Calculated properties

| Formula | System | Theory | Remark | Result |
|---|---|---|---|---|
| a free-standing (111) film of 6 cation layers cut from monoclinic (P21/c) Hf0.5Zr0.5O2 | Hf and Zr in alternate planes, bare, doped with 1 Si for Hf per 49 Å² cell, dopants in the middle layers | PBEsol on r2SCAN+rVV10 geometries | not checked against measurements | dissolution energy of SiO2 (α-cristobalite) with formation of monoclinic HfO<sub>2</sub> 2.064 eV per Si; absolute difference in vacuum-level step between the doped and undoped films 0.38 eV |
| vacuum-separated ZrO<sub>2</sub> (-111) slab containing 6 cation layers and constructed from the monoclinic structure (space group P21/c) | 2×1 cell, bare, doped with 1 Si for Zr per 89 Å² cell, dopants in the outermost cation layer | LDA on r2SCAN+rVV10 geometries | not checked against measurements | dissolution energy of SiO2 (α-cristobalite) with formation of monoclinic ZrO<sub>2</sub> 0.716 eV per Si; E<sub>vac</sub> offset change vs. undoped film (dopant-side face − far face) 0.37 eV |
| unsupported 6-cation-layer (111) slab cleaved from ferroelectric o-HfO<sub>2</sub> (Pca21) | polar axis c, 1×2 cell, with 2 × (OH⁻ added on the positive face and H⁺ added on the negative face), doped with 1 Si for Hf per 90 Å² cell, dopants in the outermost cation layer at the polarization's positive face | r2SCAN on r2SCAN+rVV10 geometries | not checked against measurements | dissolution energy of SiO2 (α-cristobalite) with formation of monoclinic HfO<sub>2</sub> 0.617 eV per Si |